Simulation summary

hafnium [P63/mmc, no. 194], H in an interstitial position (H_i), under 1 bar of H2, if no compound forms | PBEsol on rescaled r2SCAN geometries (remark: beyond the dilute limit, so only a formal value) | log10 of the equilibrium concentration of dissolved H in atoms per host atom at 100 °C 2.5 | log10 of the equilibrium concentration of dissolved H in atoms per host atom at 400 °C 0.0 | log10 of the equilibrium concentration of dissolved H in atoms per host atom at 800 °C -1.1
ditantalum nitride [P-31m, no. 162], H in an interstitial position (H_i), under 1 bar of H2, if no compound forms | PBEsol on rescaled r2SCAN geometries (remark: not checked against measurements) | log10 of the equilibrium concentration of dissolved H in atoms per host atom at 100 °C -4.3 | log10 of the equilibrium concentration of dissolved H in atoms per host atom at 400 °C -4.0 | log10 of the equilibrium concentration of dissolved H in atoms per host atom at 800 °C -3.8